Calculated properties

Q: What does DFT-HSE06 give for a (010)-oriented surface of Ge2BiSbTe5 (Cm) (12.3 Å film) (remark: doubtful: differences from other cells or methods may come from unequal k-meshes, smearings or other settings)?
A: The valence band maximum below the vacuum level is 5.11 eV.

Q: What does DFT (LDA) give for a (11-20)-oriented surface of Pb3C2Ge (P3m1) (4.0 Å film)?
A: The valence band maximum below the vacuum level is 4.90 eV.

Task: estimate the BLYP result for the (001) surface of Sc2GaN3 (I4/mmm) (13.2 Å film).
Answer: valence band maximum below the vacuum level 3.23 eV

Q: What does DFT-HSE06 give for the neutral sulfur vacancy (V_{S}) (next to 1 Hf and 2 Sn) in a sheet of Hf2SnS6 (27-atom cell) (remark: doubtful)?
A: The valence band maximum below the vacuum level is 6.32 eV.